First-principles data

Compound; Space group; System; Theory; Remark; Result
Ruddlesden-Popper Ba2SnO4; I4/mmm; -; DD-r²SCANH; -; "computed widest gap near the Fermi level 5.543 eV; computed gap between filled and empty levels 5.543 eV"
Y3CuAl3; P-1; -; N12; -; density of states within about 0.4 eV of the Fermi level 0.865 states/eV per atom
Nb4O5; P42/nmc; Sb substituting for Nb, 1 in 16; mBEEF; doubtful: it includes the strain energy of another functional's geometry; substitution energy 3.95 eV
orthorhombic CaO2Pb3Po2; Imma; -; HSE; -; mean distance from Ca to its nearest neighbour 2.180 Å
monoclinic Hf2Se6Ta; C2/m; ultrathin sheet, layer number N = 1; r²SCAN-L; -; computed band gap 0.00 eV
monoclinic InLiO7P2; P21; -; r²SCAN; -; "lattice constant a 4.916 Å; lattice constant b 8.461 Å; lattice constant c 7.097 Å"
orthorhombic GeO2(010); Pna21; thickness t = 10.8 Å; HSE; -; "mean distance to the nearest neighbour 1.712 Å; distance between the film's outermost nuclei 9.995 Å; shortest distance between two atoms 1.619 Å"
hexagonal As3Cs2Mo3; P-6m2; P_As (site 2 of 2), 1 of 12 replaced; r²SCAN; -; "lattice constant a 10.83 Å; lattice constant c 4.454 Å; mean distance from the doped site to its 4 nearest neighbours 2.498 Å; change in volume per atom -0.331 %"
Mg2C3; Pnnm; (100) surface, 7.9 Å film; HSE; -; computed band gap 1.40 eV
Fe3Co2; P4/mmm; (110) surface, 7.9 Å film; r²SCAN; -; "mean distance to the nearest neighbour 2.416 Å; distance between the film's outermost nuclei 6.165 Å; shortest distance between two atoms 2.383 Å"
tetragonal IrMgPtTi(100); I-4m2; thickness t = 6.2 Å; GGA-PBEsol; -; computed band gap 0.00 eV
cubic Ge2In2O7; -; Pt_In, 1 of 8 replaced; AM05; -; "net spin moment of the cell 1 μB; largest spin moment on one atom 0.572 μB"
trigonal Hg3S3Se5Zn5; P3m1; -; HSE; -; "computed widest gap near the Fermi level 0.883 eV; computed gap between filled and empty levels 0.883 eV"
orthorhombic KNi2SeTe; Cmcm; -; SevenNet-0 (machine-learned potential); -; volume 23.0 Å³/atom
tetragonal NdNi2P2(100); I4/mmm; thickness t = 3.9 Å; MS-PBEl; -; magnetic moment 0.67 μB/atom
trigonal F6Na2U; P321; Vac_Na^0, 27 atoms/cell; GGA-PBEsol; -; "computed widest gap near the Fermi level 3.433 eV; computed gap between filled and empty levels 0.000 eV"
orthorhombic Mo3Rh5; Amm2; Mn_Mo (site 3 of 3), 1 of 12 replaced; r²SCAN; -; "density of states within about 0.4 eV of the Fermi level 0.790 states/eV per atom; spin polarisation near the Fermi level 1.04 %; net spin moment of the cell 2.558 μB; largest spin moment on one atom 3.714 μB"
triclinic Br2N3S2V; P-1; Va_N^0 (site 1 of 3), vs. pure elements, 32 atoms/cell; r²SCAN+D3(BJ); -; formation energy -0.41 eV
trigonal Al3Cu2Rh(11-20); P-3m1; thickness t = 4.2 Å; HSE; doubtful: it includes the strain energy of another functional's geometry; surface energy 1.42 J/m2
orthorhombic FeO4Se; Pmn21; N_O (site 1 of 3), 12.5% N doping; TASK; not the ground state; "net spin moment of the cell 9 μB; largest spin moment on one atom 4.082 μB"
rhombohedral BaPt3; R-3m; -; r²SCAN; -; "lattice constant a 4.575 Å; lattice constant c 16.30 Å; density 12.18 g/cm³; mean distance to the nearest neighbour 2.733 Å; shortest distance between two atoms 2.654 Å"
Rb2RhF6; P-3m1; (11-20) surface, 8.8 Å film; GGA-PBEsol; -; "density of states within about 0.2 eV of the Fermi level 0.824 states/eV per atom; spin polarisation near the Fermi level -96.10 %; largest spin moment on one atom 0.648 μB"
orthorhombic Sc2SeSi(001); Cmcm; thickness t = 5.6 Å; r²SCAN+SOC; -; work function 3.42 eV
rhombohedral K4P2Pt; R-3m; Ba_K (6-fold site), 1 of 16 replaced; r²SCAN+rVV10; -; substitution energy -1.37 eV